First-principles data

crystal & symmetry & case & method & remark & calculated E_g [eV] & measured \\
\hline
LaRhNiAl2 & P4/nmm & (1 0 0) face, 6.4 Å thick & HSEsol & - & 0.00 & - \\
GaAl4As2Sb3 & Cm & - & HISS+SOC & - & 1.51 & - \\
Cs3GaF6 & R-3 & - & HSE06 & - & 8.08 & - \\
LaNiBi & F-43m & (110) surface, 7.0 Å film & PBEsol & - & 0.00 & - \\
YAl & Pm-3m & - & HSEsol & - & 0.00 & - \\
MgCd2ZnTe2S2 & Cmm2 & - & HSE06 & - & 1.66 & - \\
PtSbSe & Pmn2_1 & - & r²SCAN & - & 0.00 & - \\
RuSb & Pnma & - & HSE06 & - & 0.00 & band gap = 0 eV (a metal, no gap) \\
Nb2IrCo3 & P6_3/mmc & (10-10) face, 8.2 Å thick & HSE12s & - & 0.00 & - \\
CuZn8 & I4/mmm & - & HSE06 & - & 0.00 & - \\
Mg2La3In & P4/mmm & - & r2SCAN+rVV10 & - & 0.00 & - \\
K3ScH2F4 & C2/m & - & r2SCAN+rVV10 & - & 4.26 & - \\
Ba2NiO4 & Fmmm & - & HSE06 & - & 0.00 & - \\
SrZn2InGa & Imm2 & (010) surface, 8.7 Å film & r2SCAN+D4 & - & 0.00 & - \\
Ca3PtGa3Sn2 & P-62m & (10-10) face, 6.2 Å thick & r2SCAN+SOC & - & 0.00 & - \\
MnPt3Cu & Cmcm & (0 0 1) face, 5.8 Å thick & HSE12s & not the ground state & 0.00 & - \\